Calculated properties

gaseous Ti(vinyl)4, name: tetravinyltitanium
functional: binary-encounter-Bethe (BEB) theory on G0W0 levels//ωB97X-D3(BJ)
remark: not checked against measurements
maximum total electron-impact ionization cross section: 26.2 Å²
electron energy at the ionization cross section maximum: 70 eV

gaseous SiCl2(NCO), name: dichloro(isocyanato)silicon
functional: binary-encounter-Bethe (BEB) theory on Hartree-Fock orbitals with an ωB97M-V threshold
remark: this method missed its lab check
maximum total electron-impact ionization cross section: 12.3 Å²

gaseous Mo(CO)4(NH3), name: amminetetracarbonylmolybdenum
functional: binary-encounter-Bethe (BEB) theory on G0W0 levels//ωB97X-D3(BJ)
remark: not checked against measurements
maximum total electron-impact ionization cross section: 22.7 Å²
electron energy at the ionization cross section maximum: 82 eV

gaseous Si(O)H2, name: dihydridooxosilicon
functional: binary-encounter-Bethe (BEB) theory on G0W0 levels//ωB97X-D3(BJ)
remark: this method missed its lab check
maximum total electron-impact ionization cross section: 5.61 Å²

gaseous WF3(OH), name: trifluoro(hydroxo)tungsten
functional: binary-encounter-Bethe (BEB) theory on G0W0 levels//ωB97X-D3(BJ)
remark: not checked against measurements
maximum total electron-impact ionization cross section: 10.2 Å²
electron energy at the ionization cross section maximum: 100 eV

gaseous POF, name: fluorooxophosphorus
functional: binary-encounter-Bethe (BEB) theory on G0W0 levels//ωB97X-D3(BJ)
remark: this method missed its lab check
maximum total electron-impact ionization cross section: 5.36 Å²

gaseous GeH(NMe2)2, name: bis(dimethylamido)hydridogermanium
functional: binary-encounter-Bethe (BEB) theory on Hartree-Fock orbitals with an ωB97M-V threshold
remark: this method missed its lab check
maximum total electron-impact ionization cross section: 19.2 Å²

gaseous Co(SiCl3)(CO)3, name: tricarbonyl(trichlorosilyl)cobalt
functional: binary-encounter-Bethe (BEB) theory on G0W0 levels//ωB97X-D3(BJ)
remark: not checked against measurements
maximum total electron-impact ionization cross section: 24.9 Å²
electron energy at the ionization cross section maximum: 84 eV